First-principles data

Calculations on a Zn adatom on W(100) with r2SCAN+rVV10 (remark: the slab's magnetism may be an artefact) yield an adatom–W bond length (shortest) at the lowest-barrier diffusion transition state of 2.61 angstrom, an adatom height at the transition state of the easiest hop, relative to the clean surface's outermost atom of 1.90 angstrom, a q$_{Bader}$(TS), lowest-barrier hop of -0.09 e and a magnitude of the Hirshfeld atomic spin population N↑ − N↓ of the adatom at the easiest hop's saddle point of 0.01 μB.